{"compound": "monolayer MoS2 sandwiched between two WS2 monolayers in AbA BcB AbA registry", "system": "stacking notation starts at the bottom, capitals mark anions, common in-plane lattice imposed on the layers", "method": "rev-vdW-DF2 with spin-orbit coupling", "remark": "not checked against measurements", "layer-resolved CBM weight (layer 2, numbered bottom to top) [%]": 52, "layer-resolved CBM weight (layer 3, numbered bottom to top) [%]": 24}